First-principles data

crystal & case & functional & remark & W–Sb bond-stretching stiffness for each of the 4 Sb atoms closest to W [eV/Å²] \\
\hline
cubic GaSb & W at the Ga position, +1 charge state with 2 unpaired e⁻ & PBEsol & the host's gap nearly or wholly closes in this functional & 8.9 \\